Calculated properties

CaMn(CO3)2 (space group R-3), (01-12) surface, ending in half a plane of O over half a plane of C2O2, half a plane of O and CaMn / r2SCAN+U / E_surf: 0.7 J/m2